DFT results

diamond cubic Si, interstitial vanadium, charge 0, spin 5/2, about Td symmetry, nucleus: Si with 4 Si at 2.35 to 2.40 Å and 1 V at 2.72 Å, 2.72 Å from the atom with the most spin, mean of 6 alike
functional: DD-PBE0 on HSE06 geometries
remark: the ground state is unsure; rough, as it's sensitive to the k-mesh; the isotropic part lacks core polarization
isotropic ²⁹Si hyperfine parameter A_iso: 4.50 MHz
²⁹Si anisotropic hyperfine parameter b (with A∥ = a + 2b): -1.63 MHz